Calculated properties

Formula & Symmetry & System & Method & Remark & Result \\
\hline
InGaZnO4 & - & recoiling O atom, layered, Ga/Zn-ordered structure, axes b < a < c, bonded to 1 Ga and 3 In, 182-atom cell at 0 K, kicked along [-0.93 1 -0.13], 51° from pointing at a bonded neighbour, on a line that passes 0.7 Å from the O atom 3.3 Å ahead, one trajectory after a recoil of 20.6 eV & r²SCAN molecular dynamics & may be off, as a trajectory didn't conserve energy well & minimum In–In pair separation r$_{min}$ attained in the simulation box 3.07 Å; minimum In–O distance reached in the cell 1.62 Å; minimum In–Zn distance reached in the cell 2.86 Å; minimum O–O pair separation r$_{min}$ attained in the simulation box 1.40 Å; minimum O–Zn distance reached in the cell 1.42 Å; minimum Zn–Zn pair separation r$_{min}$ attained in the simulation box 2.28 Å \\
NbB$_{2}$ (niobium boride) & P6/mmm & F interstitial (F$_{i}$), lowest-energy site, F coordinated by 1 B, relative to gas-phase F$_{2}$ & PBEsol on rescaled r²SCAN geometries & not checked against measurements; the real crystal is probably full of vacancies, unlike this ideal one & solution energy E$_{sol}$ excluding zero-point energy 3.55 eV; solution energy including r2SCAN zero-point energy 3.60 eV \\
AlH(CH$_{3}$)$_{2}$/Al-terminated Al$_{3}$Ti(110) with an F precoverage of 15.0 nm⁻² & - & periodic surface cell of 1.4 square nanometres & optB88-vdW//rev-vdW-DF2 & the same calculation in rev-vdW-DF2 missed its lab check on clean surfaces; the surface itself rearranges; an adsorbed state may be short-lived; the layer has a lower arrangement that the search missed; may include a further rebuilding of the surface; it binds differently on the clean surface & change in adsorbate binding energy from the clean surface (positive = weakened, negative = strengthened) 0.29 eV \\
O-precovered Ru(0001) (0.25 ML, hcp sites, 2×2) & - & Ti atom (bonded to 4 F, and to O of the surface) of intact adsorbed TiF4, adsorbate coverage of 0.99 per nm² & PBEsol ΔSCF on r²SCAN+rVV10 geometries & its lab check passed, but had no case like this; its calibration, in a metal, may not carry over; a bond of the surface opens; less sure for a transition metal in a compound & Ti 2p3/2 BE (vs. E$_{F}$, one-point calibration to experiment) 456.38 eV \\
wurtzite GaN & P6$_{3}$mc & Li–As defect pair (Li$_{Ga}$–As$_{N}$), charge -1, spin 1/2, about C3v symmetry, nucleus: Ga with 4 N at 1.90 to 1.97 Å and 1 Li at 2.64 Å, 4.64 Å from the atom with the most spin, mean of 3 alike & DD-PBE0 on HSE06 geometries & - & C$_{Q}$(⁶⁹Ga) -10.7 MHz; ∫(ρ↑ − ρ↓) dV over the atom's Voronoi cell 0.005 electrons \\
bare monoclinic HfO2(-111) & - & surface Hf atom (bonded to 6 O, and to Si of the adsorbate; 1.1 Å below the adsorbate-free surface's top heavy atom) beside the adsorbed product of the step SiCl3* → SiCl2* + Cl* (earlier: Si2Cl6 dissociates at its bond to SiCl3; SiCl3 = trichlorosilyl), coverage 0.76 per nm² & r²SCAN on r²SCAN+rVV10 geometries & the product may have lower forms & atoms-in-molecules (AIM) charge on Hf in the ground state 2.56 e; Bader charge of Hf with the core hole (hole charge included) 2.61 e \\
3-atom niobium nucleus on the surface of monolayer MoTe$_{2}$ & - & lowest-energy structure found, unreacted with the surface & r²SCAN+rVV10 & this method missed its lab check; rests on an intact structure that is metastable against reacting with the surface & energy released per atom when isolated adatoms aggregate into the cluster (positive if exothermic) 1.45 eV; dissociation energy for loss of one atom as an isolated adatom 2.85 eV \\
Si-N bond-breaking reaction in wet etching of silicon nitride (modeled as a Si(NH$_{2}$)(OH)$_{2}$-NH$_{2}$ cluster) by aqueous OH⁻ with N(CH$_{3}$)$_{4}$⁺ & - & reactants plus 3 explicit H2O, preformed etchant complex conc. 1 M, associative mechanism & PBE0-D3(BJ)/SMD//B3LYP-D4 & this method missed its lab check; in ωB97M-V/SMD it lies below a neighboring minimum, so is no barrier from that side & G$_{rel}$ of the 3rd TS (Si–N bond scission with H transfer, T = 25 °C, zero at isolated reactants) 9.3 kJ/mol \\
transition state in the aqueous cleavage of the Si-H bond of SiH(GeH3)2-H (a cluster model of SiGe) by water (helped by H3PO4) & - & 3 further explicit waters, etchant at 1 mol/L, direct path with no adduct; at this point: Si-O forms, Si-H breaks and 4 H transfers & B3LYP-D4/C-PCM & - & length of the Si–H bond to the leaving group 1.722 Å; imaginary frequency magnitude 861 cm⁻¹; length of the forming Si–O bond 1.975 Å; bond angle between the attacking and departing groups 175 ° \\
NbSi$_{2}$ (niobium silicide) & P6$_{2}$22 & C40-type, [0001] tensile loading, transverse and shear stresses relaxed & r2SCAN & - & E$_{strain}$ at tensile strain ε = 1% 1.9 meV atom⁻¹; E$_{strain}$ at tensile strain ε = 2.5% 11.4 meV atom⁻¹; E$_{strain}$ at tensile strain ε = 5% 42.1 meV atom⁻¹; E$_{strain}$ at tensile strain ε = 7.5% 87.5 meV atom⁻¹; E$_{strain}$ at tensile strain ε = 10% 143.9 meV atom⁻¹; E$_{strain}$ at tensile strain ε = 12.5% 209.4 meV atom⁻¹ \\
dissociation of aqueous [RhCl(H2O)5]²⁺ into [RhCl(OH)(H2O)4]⁺ and H⁺ & - & - & ωB97M-V/SMD//B3LYP-D4 with no outer waters and a literature proton hydration energy & this method missed its lab check; the method's mean absolute error on like measurements is 4.1 log units & pKa (25 °C) -2.4; Δ$_{r}$G⦵(25 °C) -13.8 kJ/mol \\
third transition state in the aqueous cleavage of the Si-O bond of Si(OH)2F-OH by water & - & 3 further explicit waters, in pure water, associative path; at this point: H transfer & ωB97M-V/SMD//B3LYP-D4 & - & Si-O WBO (bond to leaving group) 0.49; q$_{IAO}$(central Si) 1.92 e; IAO partial charge of the leaving oxygen atom -0.81 e \\
gaseous Ge(MeCp)2 & - & name: bis(methylcyclopentadienyl)germanium & binary-encounter-Bethe (BEB) theory on G0W0 levels//ωB97X-D3(BJ) & this method missed its lab check & maximum total electron-impact ionization cross section 35.1 Å² \\
(111)-oriented polar orthorhombic Hf$_{0.5}$Zr$_{0.5}$O$_{2}$ (space group Pca2_1) between short-circuited (0001)-oriented ruthenium electrodes & - & 6 cation planes thick, ordered alloy, hcp Ru strained to fit the film, abrupt single-domain model, polarization counted from cubic fluorite, polarized from bottom to top, with one O vacancy just above cation plane 4 from the bottom (by its place in the cubic fluorite), on a site that is fourfold in the bulk, one per 45 Å², neutral cell & spin-polarized r²SCAN+rVV10 on geometries relaxed without spin & not checked against measurements & energy of vacancy formation (uncorrected, O$_{2}$ reservoir at 0 K) 6.50 eV \\
Al-Sc compound Al$_{3}$Sc & Pm$\bar{3}$m & Cu3Au-type structure, (110) biaxial tension, in-plane strains equal, out-of-plane direction relaxed & r2SCAN & - & biaxial elastic modulus M at small strain 233 GPa \\
reaction SiH3N(CH3)2* → SiH2N(CH3)2* + H* on Si-terminated IrSi(011) (axes b < a < c) precovered with 3.8 PF3 per nm² & - & periodic surface cell of 1.57 square nanometres & optB88-vdW//rev-vdW-DF2 & the same calculation in rev-vdW-DF2 missed its lab check on clean surfaces' barriers; the layer rearranges into a higher form than its reference, and a lower one may exist; any barrier to entering the layer is left out & E$_{TS}$ − E(gas-phase reactant) -0.46 eV \\